Calculated properties

[r²SCAN] Ce2NpTaN6 (P21/c): Ce 5d PDOS at E_F (states/eV/Ce atom) = 0.028, Ce 4f PDOS at E_F (states/eV/Ce atom) = 2.84, Np 6d PDOS at E_F (states/eV/Np atom) = 0.042, Np 5f PDOS at E_F (states/eV/Np atom) = 0.52, Ta 5d PDOS at E_F (states/eV/Ta atom) = 0.14, N 2p PDOS at E_F (states/eV/N atom) = 0.024
[r²SCAN] MnFePt14 (Amm2, No. 38): Mn 3d PDOS at E_F (states/eV/Mn atom) = 0.23, Fe 3d PDOS at E_F (states/eV/Fe atom) = 0.41, Pt 5d PDOS at E_F (states/eV/Pt atom) = 1.27
[r²SCAN] Nb2Rh3Ir3 (Pmmm, No. 47): Nb 4d PDOS at E_F (states/eV/Nb atom) = 0.20, Rh 4d PDOS at E_F (states/eV/Rh atom) = 0.39, Ir 5d PDOS at E_F (states/eV/Ir atom) = 0.40
[r²SCAN] ScHfFe2 (Fm-3m, No. 225): Sc 3d PDOS at E_F (states/eV/Sc atom) = 0.41, Hf 5d PDOS at E_F (states/eV/Hf atom) = 0.44, Fe 3d PDOS at E_F (states/eV/Fe atom) = 1.66
[r²SCAN] La2Rh12Sb7 (P-3, No. 147): La 5d PDOS at E_F (states/eV/La atom) = 0.71, La 4f PDOS at E_F (states/eV/La atom) = 0.086, Rh 4d PDOS at E_F (states/eV/Rh atom) = 0.90, Sb 5s PDOS at E_F (states/eV/Sb atom) = 0.051, Sb 5p PDOS at E_F (states/eV/Sb atom) = 0.35
[r²SCAN] Y2Ni2Pt5Al (P4/mbm, No. 127): Y 4d PDOS at E_F (states/eV/Y atom) = 0.33, Ni 3d PDOS at E_F (states/eV/Ni atom) = 0.83, Pt 5d PDOS at E_F (states/eV/Pt atom) = 0.39, Al 3p PDOS at E_F (states/eV/Al atom) = 0.55
[r²SCAN] ScMg4Pd5 (P4/mmm, No. 123): Sc 3d PDOS at E_F (states/eV/Sc atom) = 0.55, Pd 4d PDOS at E_F (states/eV/Pd atom) = 0.19
[r²SCAN] AgIrO4 (P-1): Ag 4d PDOS at E_F (states/eV/Ag atom) = 0.15, Ir 5d PDOS at E_F (states/eV/Ir atom) = 0.60, O 2p PDOS at E_F (states/eV/O atom) = 0.21